We ran r2SCAN+U on MnCaGeO4 [No. 14] and found that its heat of formation is -2.41 eV/atom.
We ran HSEsol on ScAg3Sb2S6 [No. 148] and found that its heat of formation is -0.59 eV/atom.